monoclinic hafnia (P2<sub>1</sub>/c), defect pair of a Sr atom occupying a Hf lattice site and a H interstitial defect, net spin moment: 0 μB for charge +1, 1 μB for charge 0 by HSE06 hybrid DFT (remark: one charge is never the lowest (negative U); from an extrapolated curve; such values missed their lab check) -> ΔE<sub>rel</sub> at q = +1, initial geometry q = 0 3.00 eV, Huang-Rhys parameter for charge state +1, from the relaxed geometry of charge state 0 69